Computed values

formula & symmetry & case & method & remark & result \\
\hline
polar orthorhombic hafnium oxide & Pca2$_1$, #29 & Ti replacing Hf neighboring F replacing O, charge 0, spin 1/2, on the O site with 3 Hf at a mean 2.10 Å, about C1 symmetry, nucleus: O with 1 Ti at 2.10 Å and 3 Hf at 2.12 to 2.23 Å, 2.1 Å from the atom with the most spin & hybrid DFT (HSE06) & the electron may be partly the host's own & isotropic ¹⁷O hyperfine coupling a 2.78 MHz; axial ¹⁷O hyperfine coupling b (A∥ = a + 2b) -2.17 MHz; quadrupole coupling eQVzz/h of ¹⁷O -1.02 MHz; field-gradient asymmetry η 0.41; net spin on the atom (in its Voronoi cell) 0.016 electrons; net p spin on the atom (in its PAW sphere) 0.002 electrons \\
a 6-atom Mn cluster on α-cristobalite SiO2(101) with 4.9 F per nm² & - & lowest heaped or upright form & r²SCAN+rVV10 & its magnetic state differs between methods & shortest Mn-Mn distance within the cluster 2.31 Å; shortest distance to a surface O atom 1.97 Å; net Bader charge on the cluster 1.06 e; net Hirshfeld spin moment on the cluster 11.9 μB; adhesion energy against the free cluster frozen in this shape (positive if bound) 1.45 eV \\